Calculated properties

yttrium tungsten nitride YWN₃ (space group C2/c, No. 15) / SevenNet-l3i5 (machine-learned potential) / mean atomic volume: 15.9 Å³ per atom
Al6BP7 (space group R3m), neutral P interstitial, 42-atom cell, from the pure elements / GGA-PBEsol (remark: doubtful: a reported test of magnetic order or of stability may not show what is said of it) / ΔE_f: -0.06 eV